ReMoS2Se2 [#6] / PBE+D3(BJ) / V/N 18.3 Å³ per atom